Calculated properties

Task: estimate the HSE03 result for La2TiFeO6 [R-3] (+2% biaxial strain in the (0001) plane).
Answer: net spin moment 0.40 μB per atom

Q: What does GGA-PBEsol give for TlKCl₂ [P3̄m1, trigonal]?
A: The θD^el is 147.9 K.

Task: estimate the LDA result for B₃As₃N₈ [Pm, monoclinic].
Answer: calculated band gap Eg 0.86 eV

Task: estimate the GFN1-xTB (tight binding) result for indium phosphide (InP).
Answer: compression modulus 68 GPa
Experimentally, it has a bulk modulus of 72.47 GPa.

Q: What does r²SCAN give for NbMo₃N₄ [Pm3̄m, cubic]?
A: The calculated band gap Eg is 0.00 eV.

Task: estimate the GLLB-SC result for an ultrathin sheet of Sb₃GaSe₄Te₂ (+3% biaxial strain in its plane).
Answer: calculated smallest valence-to-conduction band gap at the same k-point 0.934 eV

Q: What does GGA-PBEsol give for zirconia (ZrO₂) [Pbcn, orthorhombic]?
A: The εs is 29.5.
As measured, ZrO2 (phase not stated) has a static permittivity of 25.

Task: estimate the GGA-PBE result for Y₂AgGe₂ [P4/mbm, tetragonal] (+2% biaxial strain in the (100) plane, other dimensions held).
Answer: average distance from each atom to its closest neighbor 2.788 Å, d_min(Ag–first shell) 2.818 Å and longest Ag–X distance (X = first-shell neighbor) 2.876 Å

Q: What does PBEsol+U give for SnTiBa₂O₆ [Amm2, orthorhombic] (+0.8% uniaxial strain along [001])?
A: The V/N is 13.6 Å3/atom.

Q: What does HSE give for Mn₂HfSr₃O₉ [P4mm, tetragonal]?
A: The net spin moment is 0.00 μB per atom.

Q: What does GGA-PBE give for ScGa2AlO6 [R3] (remark: without LO-TO splitting)?
A: The highest Γ-point phonon frequency is 657 1/cm.

Task: estimate the WC result for AlGaInP₃ [P3m1, trigonal].
Answer: reciprocal of the direction-averaged inverse hole effective mass 0.245 mₑ